Computed values

We ran transition-state theory on r2SCAN+rVV10 on the etch step (*N)2(*NH)Si(NH2) + FNO(g) → (*N)2(*NH)SiF + NH2(NO)(g) (FNO replacing NH2) on β-Si<sub>3</sub>N<sub>4</sub>(0001) surface with 6.0 NH<sub>2</sub> and 6.0 NH groups per nm² (1.50 nm² cell) (remark: this method missed its lab check on barriers; a lower path may exist) and found that its base-10 logarithm of the forward rate per unoccupied site in s⁻¹, from the gas at 1 Torr, 25 °C is -6.3, its base-10 logarithm of the forward rate per unoccupied site in s⁻¹, from the gas at 1 Torr, 250 °C is -3.4, its base-10 logarithm of the forward rate per unoccupied site in s⁻¹, from the gas at 1 Torr, 600 °C is -1.8, its log10 of the kinetic constant in s⁻¹ for the adsorbed molecule passing over the barrier at 25 °C is -1.6, its log10 of the kinetic constant in s⁻¹ for the adsorbed molecule passing over the barrier at 250 °C is 3.9 and its log10 of the kinetic constant in s⁻¹ for the adsorbed molecule passing over the barrier at 600 °C is 6.8.

When the reaction H2* + Br* → HBr* + H* on Al/Sc-terminated Al3Sc(111) is calculated with harmonic transition-state theory on rev-vdW-DF2 (remark: this method missed its lab check on barriers), the log₁₀(k<sub>1</sub>/s⁻¹), forward step, per site with θ = 1 for each adsorbed reactant, T = 200 °C is -1.2, the log₁₀(k<sub>1</sub>/s⁻¹), forward step, per site with θ = 1 for each adsorbed reactant, T = 300 °C is 1.3, the log₁₀(k<sub>1</sub>/s⁻¹), forward step, per site with θ = 1 for each adsorbed reactant, T = 400 °C is 3.0 and the common logarithm of the rate constant of the back reaction in s⁻¹ per site, at 300 °C and unit coverages is 12.4.

When slip by 1/3[-1-123] on (11-22) in Re in P63/mmc is calculated with r²SCAN, the Burgers vector magnitude of the slip is 5.245 angstrom.

We ran DD-PBE0 on two H at a single O vacancy site in amorphous In Ga Zn oxide with In, Ga and Zn in the atomic ratio 2:3:1 (mean over sites) (remark: a learned potential made the glass; not checked against measurements) and found that its (+2/0) charge transition level below the CBM is -0.07 eV and its trap depth below E<sub>C</sub> of the (+2/0) level, after any downhill migration hop in each charge state is -0.05 eV.